Crystal	Space group	System	Functional	Remark	Magnetic moment [Bohr magnetons per atom]
trigonal Rb₂AgCrI₆	P3̄m1	antiferromagnetic order between adjacent (101̄1) planes	DFT-PBEsol	-	0.00
CrSO4	C2/c	-	DFT-r2SCAN	-	0.67
cubic MgFeIr₂	Fm3̄m	-	PBEsol+SOC	-	0.99
monoclinic NiB₂O₄	C2/c	moments alternating up-down-up-down	DFT-PBEsol	-	0.00
CoNi2Zn	P4/mmm	-	DFT-PBEsol	-	0.61
trigonal Cr₂Al	P3̄m1	magnetic moments in a 120° spiral	DFT-PBEsol	-	0.00
CrRh3	Pm-3m	spins parallel	PBEsol+SOC	-	0.28
tetragonal MnAl₂	P4/mmm	↑↑ spin arrangement	DFT (LDA)	doubtful	0.18
orthorhombic Fe₃Ir₂PdNi₆	Pmm2	(001) plane strained biaxially by +2.4%, remaining dimensions unchanged	DFT-HSE06	-	1.39
triclinic C₂₀H₁₂N₄NiS₈	P1̄	-	r2SCAN+D3(BJ)	-	0.02
cubic TlMnF₃	Pm3̄m	-	DFT-r2SCAN	-	0.00
rhombohedral Fe₃Cu₄	R3	ε_biax = +3% in the (101̄0) plane	HSE12	doubtful: the cells may be in different spin or electronic states, so their differences needn't come from the stated change	1.36
inverse Heusler Mn₂CoSi	F4̄3m	-	OFR2	doubtful	0.75
Zr2Mo2CrC5	R3m	+2% uniaxial strain along [0001]	DFT-HSE06	-	0.21
monoclinic SnVPt₂Se₈	P2/m	-	DFT-PBEsol	-	0.11
rhombohedral Co₃Al₂Se₆	R3	moments aligned ↑↑↓	v2-sregTM	-	0.27
trigonal FeIr₂	P3̄m1	magnetic moments in a 120° spiral	AM05	-	0.00
Sc4MnRu	Pmmn	on the lattice of Ti4MnRu	DFT-PBEsol	-	0.04
monoclinic SiMnSe₄	C2/m	with the lattice vectors of TiMnSe₄	optPBE-vdW	-	0.48
UCd	P4/mmm	-	PBEsol+SOC	-	0.68
monoclinic ordered MgMnS₁.₅Se₀.₅	Cm	-	DFT-HSE06	-	0.00
VBiO3	Pm-3m	-	DFT-r2SCAN	not the ground state	0.36
tetragonal HfFePd₆	P4/mmm	ε_biax = -2.4% in the (001) plane	HSE12s	-	0.57
CrIr2Te4	C2/m	-	PBEsol+SOC	-	0.55